Calculated properties

r2SCAN meta-GGA predicts that SiC in P42/mnm, #136 (biaxially strained by -1.6% in the (001) plane) has an E(ε) − E(0) of 8.681 meV/atom and an avg. in-plane stress (+ = tension) of -8.134 GPa. DFT (PBEsol) predicts that zincblende AlN (-0.75% axial strain in the [111] direction) has an E(ε) − E(0) of 0.802 meV/atom and a σ_uniaxial (tensile > 0) of -3.139 GPa. r2SCAN meta-GGA gives delafossite AgInO2 in R-3m, #166 (-1.2% axial strain in the [1-100] direction) an E(ε) − E(0) of 0.944 meV/atom and a σ_uniaxial (tensile > 0) of -1.704 GPa. HSE12s predicts that NaCl-type SnSe (-1.2% axial strain in the [110] direction) has an E(ε) − E(0) of 0.743 meV/atom and a σ_uniaxial (tensile > 0) of -0.731 GPa. DFT (PBEsol) gives ordered InP0.5As0.5 in R3m, #160 (biaxially strained by +2% in the (0001) plane) an E(ε) − E(0) of 8.016 meV/atom and an avg. in-plane stress (+ = tension) of 2.335 GPa. r2SCAN meta-GGA predicts that Ba2Ag5LaSe5S in Cm, #8 (biaxially strained by +1% in the (010) plane) has an E(ε) − E(0) of 1.353 meV/atom and an avg. in-plane stress (+ = tension) of 0.818 GPa. r2SCAN meta-GGA predicts that Ba3MoO6 in C2/m, #12 (under biaxial strain of +2% in the (010) plane, other dimensions fixed) has an E(ε) − E(0) of 9.087 meV/atom and an avg. in-plane stress (+ = tension) of 4.067 GPa. vdW-DF3-opt1 predicts that HfZrSnS6 in Cm, #8 (biaxially strained by -1% in the (001) plane) has an E(ε) − E(0) of 2.213 meV/atom and an avg. in-plane stress (+ = tension) of -1.572 GPa. r2SCAN+D3(BJ) gives In2Bi2Se5 in P-3m1, #164 (biaxially strained by -3% in the (0001) plane) an E(ε) − E(0) of 11.65 meV/atom and an avg. in-plane stress (+ = tension) of -2.451 GPa. r2SCAN meta-GGA predicts that RbK2ReO4 in I-4 (+1.6% biaxial strain in the (001) plane, other dimensions held) has an E(ε) − E(0) of 3.241 meV/atom and an avg. in-plane stress (+ = tension) of 1.587 GPa. DFT (PBEsol) gives KAuC2 in P42/mmc, #131 (biaxially strained by +1.2% in the (001) plane) an E(ε) − E(0) of 4.943 meV/atom and an avg. in-plane stress (+ = tension) of 2.638 GPa. DFT (PBEsol) gives ScBiS3 in R3c, #161 (-0.8% axial strain in the [1-100] direction) an E(ε) − E(0) of 0.288 meV/atom and a σ_uniaxial (tensile > 0) of -0.494 GPa.